First-principles data

r2SCAN meta-GGA run on Mo3Cu4Al4 in Cm, Co substituting for Cu (site 4 of 4), 1 in 12 finished: density of states within about 0.4 eV of the Fermi energy = 0.508 states/eV per atom